Simulation summary

Crystal, System, Method, Remark, Result
"acetic acid adsorbed on AlN(10-10), with one F on each top Al and one H on each top N", "coverage 1.08 per nm², intact", rev-vdW-DF2//r2SCAN+rVV10, not checked against measurements, adsorption energy (negative if bound) -0.79 eV
Si2Cl6 adsorbed on Si-terminated NiSi2(111) precovered with 5.2 CO per nm², 1.15 nm² cell, rev-vdW-DF2, this method missed its lab check on clean surfaces, adsorption energy E_ads (negative = bound) -0.61 eV; shift in adsorption energy vs. the clean surface (positive if weaker) -0.12 eV
"CoCp2 adsorbed on fluorinated rutile TiO2(110), with 5.2 terminal F and 5.2 bridging F per nm²", "coverage 0.87 per nm², intact", RPBE-D3//r2SCAN+rVV10, "not checked against measurements; a self-trapped state could be lower; the gap nearly closes, so it's sensitive to the cell and method; depends on the slab's thickness; the surface is metastable, as it has a lower form", adsorption energy (negative if bound) -2.75 eV
adsorbed atomic I on Si-terminated CoSi2(111) precovered with PF3 at 1.8 × 10¹⁴ cm⁻², 1.12 nm² cell, optB88-vdW//rev-vdW-DF2, the same calculation in rev-vdW-DF2 missed its lab check on clean surfaces, adsorption energy E_ads (negative = bound) -2.38 eV; shift in adsorption energy vs. the clean surface (positive if weaker) 0.08 eV
"SiHCl3 on NiSi(111), Ni/Si-terminated, precovered with EtCp at 1.9 nm⁻²", 1.54 nm² cell, rev-vdW-DF2, this method missed its lab check on clean surfaces, adsorption energy E_ads (negative = bound) -0.52 eV
"F/WSi2(112) (tetragonal, Si termination, O precoverage 4.8 nm⁻²)", 1.24 nm² cell, r2SCAN+rVV10//rev-vdW-DF2, the same calculation in rev-vdW-DF2 missed its lab check on clean surfaces; the surface itself rearranges, adsorption energy E_ads (negative = bound) -5.99 eV; shift in adsorption energy vs. the clean surface (positive if weaker) -0.39 eV
NiCp2 adsorbed on bare monoclinic ZrO2(-111), "coverage 0.75 per nm², intact", r2SCAN+rVV10, not checked against measurements, adsorption energy (negative if bound) -1.02 eV
(CH3)2NNH2 on Mo(110) with 2.7 preadsorbed CH2CHCH2 per nm², 1.12 nm² cell, optB88-vdW//rev-vdW-DF2, the same calculation in rev-vdW-DF2 missed its lab check on clean surfaces, adsorption energy E_ads (negative = bound) -1.09 eV; shift in adsorption energy vs. the clean surface (positive if weaker) 0.72 eV